Simulation summary

Task: estimate the PET-MAD-S 1.6 (machine-learned potential) result for CaScGa (space group No. 129).
Answer: compression modulus 56 GPa

Task: estimate the PET-OMat-S (machine-learned potential) result for Ru2PtCuAl2 (space group C2).
Answer: compression modulus 192 GPa

Task: estimate the BEEF-vdW result for Ca2SeH2 (space group No. 139).
Answer: compression modulus 45 GPa

Task: estimate the HSE06 hybrid DFT result for ScCu2In3 (space group No. 191).
Answer: compression modulus 75 GPa

Task: estimate the SevenNet-0+D3(BJ) (machine-learned potential) result for Rb2AuBr (space group No. 166) (remark: doubtful: it relaxed to a cell whose proportions differ from the given one's by over 8%).
Answer: compression modulus 14 GPa

Q: What does DFT (PBEsol) give for NaCa3Zn2 (space group No. 99)?
A: The compression modulus is 21 GPa.

Q: What does DFT-LDA give for InAl2As2Bi (space group No. 6)?
A: The compression modulus is 57 GPa.

Task: estimate the MACE-MPA-0+D3(BJ) (machine-learned potential) result for YBiO2I2 (space group No. 99).
Answer: compression modulus 37 GPa

Q: What does AFQMC give for C (space group Fd-3m)?
A: The compression modulus is 453 GPa.
Experiment gives it a bulk modulus of 443 GPa (diamond).

Task: estimate the PET-OMAD-S (machine-learned potential) result for TaNb2AsBi2 (space group No. 44).
Answer: compression modulus 130 GPa

Q: What does PET-OMat-S (machine-learned potential) give for Tl3In2P3S3 (space group No. 25)?
A: The compression modulus is 29 GPa.

Task: estimate the PET-MAD-S 1.6 (machine-learned potential) result for TlNaAg2Se2 (space group No. 164).
Answer: compression modulus 35 GPa

Q: What does DFT (PBEsol) give for ZrNbAl6 (space group No. 12)?
A: The compression modulus is 120 GPa.

Task: estimate the BEEF-vdW result for RhIn2 (space group No. 225).
Answer: compression modulus 83 GPa

Task: estimate the Stillinger-Weber (force field) result for CdZn2SSe2 (space group No. 8).
Answer: compression modulus 70 GPa

Task: estimate the SevenNet-l3i5 (machine-learned potential) result for B4N2PAs (space group R3m) (remark: doubtful: it relaxed to a cell whose proportions differ from the given one's by over 8%).
Answer: compression modulus 198 GPa